First-principles data

We ran DFT-LDA on TiCo4Pt (F-43m) and found that its polycrystalline P-wave velocity is 5.605 km/s, its S-wave velocity of the polycrystalline material is 2.910 km/s and its θD from the mean sound velocity is 429.9 K.